First-principles data

| crystal | symmetry | case | method | result |
|---|---|---|---|---|
| 2H-WS2 | P63/mmc | interstitial H, in the growth that favours it most | r2SCAN+rVV10 with HSE06 band edges | formation energy E_f of the defect with charge +1 for a Fermi level at the top of the valence band 1.57 eV; formation energy E_f of the defect with charge 0 for a Fermi level at the top of the valence band 2.55 eV; formation energy E_f of the defect with charge -1 for a Fermi level at the top of the valence band 3.72 eV |
| calcium zirconate | R3c | single Ca ↔ Zr site swap, charge: 0 | r2SCAN meta-GGA | E_f (close antisite pair) 1.63 eV |
| YNb3S6 | P63/mcm | (10-11) surface, ending in S over S, Nb and S, from the bulk band edges | HSE06 hybrid DFT | electron affinity (EA) 3.97 eV |
| Ca-Pt-Al compound CaPtAl | Pnma | (101) surface plane, terminated by Ca over Pt | r2SCAN meta-GGA | work function 2.83 eV |